{"compound": "C2N2TaZr3", "space_group": "R-3m, no. 166", "system": "neutral nitrogen-on-carbon antisite defect, 32-atom supercell", "method": "DFT-PBEsol", "density of states within about 0.4 eV of the Fermi level [states/eV per atom]": 0.298}
{"compound": "Ag2AuIn", "space_group": "I-4m2, no. 119", "method": "r2SCAN+D3(BJ)", "density of states within about 0.4 eV of the Fermi level [states/eV per atom]": 0.288}
{"compound": "Au3Ba2Ga4Pd", "space_group": "P-4m2, no. 115", "system": "neutral vacancy on the gallium sublattice (site 2 of 3), 30-atom supercell, elemental reference states", "method": "PET-OMat-S (machine-learned potential)", "defect formation energy [eV]": 0.7}
{"compound": "AgCl6CsSn", "space_group": "P312, no. 149", "system": "neutral copper interstitial defect, 27-atom supercell", "method": "AM05", "net spin moment of the cell [μB]": 1, "largest spin moment on one atom [μB]": 0.238}
{"compound": "PbSe5Sr4", "space_group": "I4/m, no. 87", "method": "hybrid DFT (HSE06)", "calculated widest gap near the Fermi level [eV]": 2.751, "calculated gap between filled and empty levels [eV]": 2.751}
{"compound": "CoAsS", "space_group": "Pmn21", "method": "vdW-DF2", "density of states within about 0.2 eV of the Fermi level [states/eV per atom]": 0.070}
{"compound": "AgCu8In3", "space_group": "P3m1", "system": "neutral Cu vacancy (site 2 of 4), 36-atom cell, from the pure elements", "method": "r2SCAN+D4", "remark": "doubtful: it includes the strain energy of another functional's geometry", "defect formation energy [eV]": 0.7}
{"compound": "Ti4GeC2Bi", "space_group": "P-6m2", "system": "neutral Ti-on-Bi antisite, 32-atom cell, from the pure elements", "method": "DFT-PBEsol", "remark": "doubtful", "defect formation energy [eV]": -0.2}
{"compound": "Cd2MgSSe2", "space_group": "Cmc2_1, no. 36", "system": "(010) surface plane, 3.6 Å thick film", "method": "hybrid DFT (HSE06)", "calculated smallest direct gap [eV]": 3.220}
{"compound": "BaPdSi3", "space_group": "I4mm", "system": "(100) surface, 6.6 Å film", "method": "r2SCAN+SOC", "density of states within about 0.2 eV of the Fermi level [states/eV per atom]": 0.529}
{"compound": "Al5Co2Ni2Ru", "space_group": "P4mm, no. 99", "system": "(110) surface plane, 6.2 Å thick film", "method": "DFT-PBEsol", "mean distance to the nearest neighbour [Å]": 2.435, "distance between the film's outermost nuclei [Å]": 4.251, "shortest distance between two atoms [Å]": 2.344}
{"compound": "Pd5Pt", "space_group": "P-6m2, no. 187", "system": "iron dopant on a palladium site (site 2 of 3), 1-in-45 replacement", "method": "DFT-PBEsol", "density of states within about 0.4 eV of the Fermi level [states/eV per atom]": 1.719, "spin polarisation near the Fermi level [%]": -5.81, "net spin moment of the cell [μB]": 10.48, "largest spin moment on one atom [μB]": 3.407}
{"compound": "ordered Sr2.5Ca0.5Zn2", "space_group": "P4/mmm, no. 123", "system": "(110) surface plane, 10.9 Å thick film", "method": "hybrid DFT (HSE06)", "density of states within about 0.2 eV of the Fermi level [states/eV per atom]": 0.833}
{"compound": "Ruddlesden–Popper O7Sr3Ti2", "space_group": "I4/mmm, no. 139", "system": "cobalt dopant on a titanium site, 1-in-4 replacement", "method": "DFT (r2SCAN)", "lattice constant a [Å]": 3.874, "lattice constant c [Å]": 20.24, "mean distance from the doped site to its 6 nearest neighbours [Å]": 1.900, "change in volume per atom [%]": -2.452}
{"compound": "BaNb2O6Ti2", "space_group": "Cmmm, no. 65", "method": "DFT (r2SCAN)", "lattice constant a [Å]": 5.795, "lattice constant b [Å]": 5.807, "lattice constant c [Å]": 8.207}
{"compound": "Al3Au2CuHf3", "space_group": "P-62m, no. 189", "system": "(10-10) surface plane, 11.6 Å thick film", "method": "DFT (LDA)", "remark": "doubtful: it includes the strain energy of another functional's geometry", "surface energy [J/m2]": 2.3}